DFT results

orthorhombic Y2CuO4 in Cmce, #64
functional: r²SCAN+U
net magnetic moment: 0.00 μB/atom

tetragonal germanium disulphide (001) surface in P42/nmc, #137
functional: r²SCAN
ionization energy: 5.96 eV

rhombohedral TaMn in R-3m, #166
functional: r²SCAN
volume: 15.1 Å³/atom

Rb2TeI6 in Fm-3m
functional: diffusion Monte Carlo on cohesion (with LDA's fixed nodes)
cohesive energy by diffusion Monte Carlo: 2.18 eV per atom

cubic Li6NI3 in Fm-3m, #225
functional: diffusion Monte Carlo on cohesion (with LDA's fixed nodes)
cohesive energy by diffusion Monte Carlo: 2.87 eV per atom

tetragonal Mn2GaGe in I4/mmm, #139
functional: r²SCAN
net magnetic moment: 0.00 μB/atom

monoclinic ScVO(PO4) in C2/c, #15
functional: r²SCAN+U
lead of the best altermagnetic order over the best other: -15.6 meV per magnetic atom

Ge2MoO7 in Cmmm
functional: r²SCAN+rVV10
density: 5.15 g/cm³
energy above competing phases: 209 meV/atom
cohesive energy: 5.18 eV/atom

orthorhombic SrIn2RuO6 in Pnma, #62
functional: r²SCAN
net magnetic moment: 0.00 μB/atom

Sn2BiF in R-3m
functional: r²SCAN+rVV10
density: 8.07 g/cm³
energy above competing phases: 288 meV/atom
cohesive energy: 3.22 eV/atom
states at Fermi level: 0.25 per eV per atom

trigonal Ba4Hf3Ta8O23 in P-3m1, #164
functional: r²SCAN
shear modulus: 120 GPa
Young's modulus: 300 GPa

rhombohedral Mg3Fe9O15N in R3m, #160
functional: HSE
calculated band gap: 1.93 eV

triclinic FeP3N6 in P-1, #2
functional: r²SCAN+rVV10
net magnetic moment: 0.00 μB/atom

BeInAlSiS6 in P31
functional: r²SCAN
volume: 21.0 Å³/atom

monoclinic BaY2TiO6 in P21, #4
functional: r²SCAN
volume: 13.5 Å³/atom

tetragonal CoHfSnO6 in P42nm, #102
functional: r²SCAN+U+rVV10
formation energy: -2.13 eV/atom